GaNaPd2Se4 [P4/nmm, no. 129] | hybrid DFT (HSE06) | E_f: -0.7 eV atom⁻¹